With r2SCAN-D4 on a saddle from the learned potential OrbMol-v2, we obtain for the homogeneous gas reaction in which W(CO)5 oxidatively adds GeH4 to afford WH(GeH3)(CO)5 (remark: not checked against measurements; DFT didn't confirm this saddle) a ΔE_el(separated reactants → TS) for step 2 of 2 on the singlet potential energy surface of 174.2 kJ/mol. Calculations on the gas-phase oxidative addition NbHCp2 + Si2H6 → NbH(SiH3)2Cp2 with ωB97M-V on a saddle from the learned potential OrbMol-v2 (remark: not checked against measurements; DFT didn't confirm this saddle) yield an E(TS) − E(separated reactants), triplet path of 91.0 kJ/mol.